DFT results

CdPd2Cu (Fm-3m) (on the lattice of ZnPd2Cu) was studied in r²SCAN, where its ⟨dNN⟩ equals 2.598 Å and its average Cd-site bond length (8 nearest neighbors) equals 2.598 Å.

TiPdGe (F-43m) (+1.5% biaxial strain in the (110) plane, other dimensions held) was studied in r²SCAN, where its ⟨dNN⟩ equals 2.583 Å, its shortest Pd–neighbor distance in the first coordination shell equals 2.582 Å and its longest Pd–neighbour distance in the first coordination sphere equals 2.597 Å.

WNi₄ (I4/m, no. 87) (+2% [100] uniaxial strain, lateral dimensions fixed) was studied in r²SCAN, where its ⟨dNN⟩ equals 2.512 Å, its shortest Ni–neighbor distance in the first coordination shell equals 2.510 Å and its longest Ni–neighbour distance in the first coordination sphere equals 2.585 Å.

Within r²SCAN, Sr3ZnIn2 (P4/mmm) (on the lattice of Sr3MgIn2) is found to have a ⟨dNN⟩ of 3.538 Å and an average Zn-site bond length (14 nearest neighbors) of 3.745 Å.

Within HSE, SnGeTiO6 (P312) (on the lattice of SnGeSiO6) is found to have a ⟨dNN⟩ of 1.868 Å and an average Ti-site bond length (6 nearest neighbors) of 1.892 Å.

Within r²SCAN, Ti₃RuAg₄ (P4/mmm, no. 123) (cell parameters taken from Ti₃RuPd₄) is found to have a ⟨dNN⟩ of 2.683 Å and an average Ag-site bond length (14 nearest neighbors) of 2.885 Å.

Within r2SCAN+D3(BJ), Hf₂TiSe₄Te₂ (P3m1, no. 156) (+2.25% shear deformation between [11-20] and [0001]) is found to have a ⟨dNN⟩ of 2.672 Å, a shortest Hf–neighbor distance in the first coordination shell of 2.641 Å and a longest Hf–neighbour distance in the first coordination sphere of 2.869 Å.

Within r2SCAN+D3(BJ), ordered Ti₀.₈Zr₀.₂SSe (P3m1, no. 156) (cell parameters taken from Hf₄ZrS₅Se₅) is found to have a ⟨dNN⟩ of 2.542 Å and an average Ti-site bond length (6 nearest neighbors) of 2.540 Å.

Within r²SCAN, CsPbBr₃ (Cmcm, no. 63) ((010)-plane biaxial strain: +3.6%, cell clamped out of plane) is found to have a ⟨dNN⟩ of 3.225 Å, a shortest Br–neighbor distance in the first coordination shell of 3.096 Å and a longest Br–neighbour distance in the first coordination sphere of 3.098 Å.

Within HSE, AuCuAl₂Se₄ (I-4, no. 82) (+1.12% shear deformation between [100] and [001]) is found to have a ⟨dNN⟩ of 2.432 Å, a shortest Au–neighbor distance in the first coordination shell of 2.592 Å and a longest Au–neighbour distance in the first coordination sphere of 2.620 Å.

Within r²SCAN, WGe₂ (I4/mmm, no. 139) (+1% [110] uniaxial strain, lateral dimensions fixed) is found to have a ⟨dNN⟩ of 2.669 Å, a shortest W–neighbor distance in the first coordination shell of 2.699 Å and a longest W–neighbour distance in the first coordination sphere of 2.763 Å.

Within GGA-PBEsol, RhPtAl₂ (Cmmm, no. 65) (cell parameters taken from RhNiAl₂) is found to have a ⟨dNN⟩ of 2.537 Å and an average Pt-site bond length (8 nearest neighbors) of 2.537 Å.